First-principles data

## reaction SiHCl₃* → SiHCl₂* + Cl* on Si-terminated NiSi₂(111) precovered with 8.7 Cl per nm², A = 1.15 nm²
RPBE//rev-vdW-DF2 results
remark: the surface itself rearranges; the barrier may be too high, as the path starts above the reactants' lowest state; the layer rearranges into a higher form than its reference, and a lower one may exist; the reactant is unbound in this method, so this means little
transition-state energy relative to the adsorbed reactant: 4.35 eV

## scission of surface-bound SiF₃N(CH₃)₂ into surface-bound N(CH₃)₂ and SiF₃ on the Si/Ti termination of Ti₅Si₃(0001)
RPBE//rev-vdW-DF2 results
remark: the program warned about an electronic state
transition-state energy relative to the adsorbed reactant: 0.52 eV
Ea,app (from the gas-phase reactant): -0.16 eV